r²SCAN run on RbRuF6 (R-3m), (01-12) surface finished: surface energy per unit area = 0.15 J/m^2
r²SCAN run on OSc6Zr2(10-11) surface (P-3m1, no. 164) finished: surface energy per unit area = 1.44 J/m^2